[LAK on r²SCAN geometries] amorphous In-Ga oxide (In:Ga = 3:1), In atom (bonded to 6 O at 2.13 to 2.26 Å), defect-free, quenched sample 2 (remark: such values missed their lab check, which had only other elements; a learned potential made the glass): quadrupole coupling C_Q of ¹¹⁵In = -174 MHz
[HSE06 on r²SCAN geometries] amorphous InGaZnO₄ generated with a cooling rate of 270 K/ps, In atom (bonded to 6 O; 2.63 Å from the defect) at interstitial H (charge +1; as a hydroxyl; nearest metals Ga at 2.4 Å, In at 2.6 Å, In at 2.8 Å, Zn at 2.9 Å and Ga at 3.1 Å) (remark: such values missed their lab check, which had only other elements; a learned potential made the glass): quadrupole coupling C_Q of ¹¹⁵In = 245 MHz
[HSE06 on r²SCAN geometries] amorphous indium gallium zinc oxide with an atomic ratio of In:Ga:Zn = 1:1:4, In atom (bonded to 4 O and 1 H; to 5 O without the defect; 1.83 Å from the defect) at interstitial H (charge -1; as H on metal; nearest metals Zn at 1.7 Å, In at 1.8 Å, Zn at 2.6 Å, Ga at 3.2 Å and Zn at 3.2 Å) (remark: such values missed their lab check, which had only other elements; a learned potential made the glass; usually not the lowest form at this charge): quadrupole coupling C_Q of ¹¹⁵In = -380 MHz
[HSE06 on r²SCAN geometries] amorphous InZnO_x (In/Zn = 1/1), In atom (bonded to 5 O; 2.60 Å from the defect) at interstitial H (charge +1; as a hydroxyl; nearest metals Zn at 2.3 Å, Zn at 2.5 Å, In at 2.6 Å, Zn at 2.9 Å and In at 2.9 Å) (remark: such values missed their lab check, which had only other elements; a learned potential made the glass): quadrupole coupling C_Q of ¹¹⁵In = -279 MHz
[LAK on r²SCAN geometries] amorphous In-Ga-Zn oxide (In:Ga:Zn = 4:2:3), In atom (bonded to 5 O; 3.75 Å from the defect) at an O vacancy (charge 0; the missing O was bonded to 2 In and 2 Ga; nearest metals Ga at 1.5 Å, Ga at 1.9 Å, In at 2.4 Å, In at 2.5 Å and Zn at 3.5 Å) (remark: such values missed their lab check, which had only other elements; a learned potential made the glass; it may ionize in a larger cell): quadrupole coupling C_Q of ¹¹⁵In = -163 MHz
[LAK on r²SCAN geometries] amorphous indium gallium zinc oxide with an atomic ratio of In:Ga:Zn = 10:1:1, In atom (bonded to 5 O; to 6 O without the defect; 2.26 Å from the defect) at an O vacancy (charge +2; the missing O was bonded to 3 In; nearest metals In at 2.3 Å, In at 2.5 Å, In at 3.0 Å, In at 3.2 Å and In at 3.5 Å) (remark: such values missed their lab check, which had only other elements; a learned potential made the glass): quadrupole coupling C_Q of ¹¹⁵In = -222 MHz
[r²SCAN] amorphous indium gallium zinc oxide with an atomic ratio of In:Ga:Zn = 3:1:2, In atom (bonded to 5 O; 2.83 Å from the defect) at interstitial H (charge -1; as H on metal; nearest metals Zn at 1.8 Å, In at 1.9 Å, In at 2.8 Å, Zn at 3.1 Å and Ga at 3.3 Å) (remark: such values missed their lab check, which had only other elements; a learned potential made the glass; usually not the lowest form at this charge): quadrupole coupling C_Q of ¹¹⁵In = -183 MHz, field-gradient asymmetry η = 0.40
[r²SCAN with semicore states] amorphous indium gallium zinc oxide with an atomic ratio of In:Ga:Zn = 5:1:3, In atom (bonded to 6 O at 2.08 to 2.39 Å), non-defective cell, melt-quench realization 2 (remark: such values missed their lab check, which had only other elements; a learned potential made the glass): quadrupole coupling C_Q of ¹¹⁵In = -97 MHz
[HSE06 on r²SCAN geometries] amorphous InGaO_x (In/Ga = 2/1), In atom (bonded to 6 O at 2.14 to 2.44 Å), non-defective cell, melt-quench realization 2 (remark: such values missed their lab check, which had only other elements; a learned potential made the glass; the sign means little, as η is near 1): quadrupole coupling C_Q of ¹¹⁵In = 210 MHz
[r²SCAN with semicore states] amorphous indium gallium zinc oxide with an atomic ratio of In:Ga:Zn = 2:1:2, In atom (bonded to 6 O at 2.11 to 2.30 Å), non-defective cell, melt-quench realization 3 (remark: such values missed their lab check, which had only other elements; a learned potential made the glass): quadrupole coupling C_Q of ¹¹⁵In = 212 MHz
[LAK on r²SCAN geometries] amorphous In-Ga oxide (In:Ga = 1:1), In atom (bonded to 6 O; 3.98 Å from the defect) at an O vacancy holding two H (charge 0; as two H on metals; the missing O was bonded to 2 In and 1 Ga; nearest metals Ga at 1.9 Å, In at 2.1 Å, In at 2.2 Å, Ga at 3.6 Å and In at 3.7 Å) (remark: such values missed their lab check, which had only other elements; a learned potential made the glass): quadrupole coupling C_Q of ¹¹⁵In = 229 MHz
[HSE06 on r²SCAN geometries] amorphous InZnO_x (In/Zn = 1/5), In atom (with a share of the trapped electrons; neighbours O at 2.08, 2.13 and 2.18 Å; nearest metal In at 2.98 Å; 1.76 Å from the defect) at an O vacancy (charge 0; the missing O was bonded to 3 In; nearest metals In at 1.8 Å, In at 1.9 Å, In at 2.3 Å, Zn at 3.1 Å and Zn at 3.2 Å) (remark: such values missed their lab check, which had only other elements; a learned potential made the glass): quadrupole coupling C_Q of ¹¹⁵In = -230 MHz, field-gradient asymmetry η = 0.87
[HSE06 on r²SCAN geometries] amorphous In2O3, In atom (bonded to 5 O; 2.83 Å from the defect) at interstitial H (charge -1; as H on metal; nearest metals In at 1.8 Å, In at 2.0 Å, In at 2.8 Å, In at 3.2 Å and In at 3.3 Å) (remark: such values missed their lab check, which had only other elements; a learned potential made the glass; usually not the lowest form at this charge): quadrupole coupling C_Q of ¹¹⁵In = -108 MHz
[HSE06 on r²SCAN geometries] amorphous InZnO_x (In/Zn = 5/1), In atom (bonded to 6 O; 3.03 Å from the defect) at interstitial H (charge -1; as H on metal; nearest metals In at 1.9 Å, In at 1.9 Å, In at 2.1 Å, In at 3.0 Å and In at 3.2 Å) (remark: such values missed their lab check, which had only other elements; a learned potential made the glass; usually not the lowest form at this charge; the sign means little, as η is near 1): quadrupole coupling C_Q of ¹¹⁵In = -195 MHz
[HSE06 on r²SCAN geometries] amorphous indium gallium zinc oxide with an atomic ratio of In:Ga:Zn = 4:1:1, In atom (bonded to 6 O at 2.11 to 2.34 Å), non-defective cell, melt-quench realization 3 (remark: such values missed their lab check, which had only other elements; a learned potential made the glass): quadrupole coupling C_Q of ¹¹⁵In = -217 MHz
[r²SCAN] amorphous InZnO_x (In/Zn = 1/3), In atom (with a share of the trapped electrons; neighbours O at 2.20, 2.25, 2.26, 2.27 and 2.38 Å; nearest metal Zn at 2.72 Å; 2.13 Å from the defect) at an O vacancy holding one H (charge -1; as H on metal; the missing O was bonded to 1 In and 3 Zn; nearest metals Zn at 1.5 Å, Zn at 2.0 Å, Zn at 2.1 Å, In at 2.1 Å and In at 3.5 Å) (remark: such values missed their lab check, which had only other elements; a learned potential made the glass; it may ionize in a larger cell; metals trap two of the electrons, and in HSE06 such forms are almost never as stable as charge +1; the sign means little, as η is near 1): quadrupole coupling C_Q of ¹¹⁵In = 165 MHz, field-gradient asymmetry η = 0.93